Q: What does LAK on r²SCAN geometries give for an O atom (bonded to 3 In; 2.97 Å from the defect) at interstitial H (charge -1; as H on metal; nearest metals In at 1.8 Å, Ga at 2.3 Å, In at 2.9 Å, In at 2.9 Å and In at 3.7 Å) in amorphous In-Ga-Zn oxide (In:Ga:Zn = 10:1:1) (remark: such values missed their lab check; a learned potential made the glass; usually not the lowest form at this charge)?
A: The quadrupole coupling C_Q of ¹⁷O is 3.96 MHz.

Task: estimate the r²SCAN ΔSCF on r²SCAN+rVV10 geometries result for a surface N atom (bonded to 3 Al, and to C of the adsorbate; 0.2 Å above the adsorbate-free surface's top heavy atom) beside intact adsorbed hexafluoroacetylacetone (enol) on clean (10-10)-oriented AlN surface (adsorbate coverage of 1.08 per nm²) (remark: its lab check passed, but had no case like this; at best metastable, as a reacted form is lower).
Answer: core-level N 1s binding energy (from the vacuum level of the adsorbate-free surface, calibrated to one measured line) 402.65 eV, core-level N 1s binding-energy shift (relative to the substrate's own line) 1.54 eV, initial-state part of the N 1s shift (relative to the substrate's own line) 1.31 eV and final-state (screening) part of the N 1s shift (relative to the substrate's own line) 0.23 eV

Q: What does r²SCAN+rVV10 on rescaled r²SCAN geometries give for Cl bound to the W vacancy in hexagonal WC (tungsten carbide) (No. 187) (5 W and 5 C around the Cl atom, C of the host moved out of lattice position) (remark: not checked against measurements; the small cell strains the interstitial, raising its energy)?
A: The binding energy of interstitial Cl to the vacancy (positive if they attract, without zero-point energy) is 6.74 eV and the binding energy of interstitial Cl to the vacancy (positive if they attract, with zero-point energy from r2SCAN) is 6.75 eV.

Q: What does r²SCAN+rVV10 give for P/W(100) (single adatom) (remark: this method missed its lab check on barriers; the slab's magnetism may be an artefact)?
A: The hopping diffusion barrier in the easiest direction is 1.912 eV and the hopping diffusion barrier in the second easiest direction is 1.923 eV.